First-principles data

According to HSE06 hybrid DFT, a Hf atom (bonded to 1 H at 1.80 Å and 5 O at 2.04 to 2.27 Å; bonded to the added H; 1.0 Å into the amorphous Hf0.5Zr0.5O2 from the interface) at interstitial H (charge -1; 0.5 Å into the amorphous SiO2 from the interface) in a stack of amorphous Hf0.5Zr0.5O2 on amorphous SiO2 (remark: one small model of the interface; includes a wider rearrangement of the stack) has an intrinsic-atomic-orbital (IAO) charge of Hf (ground state) of 1.45 e.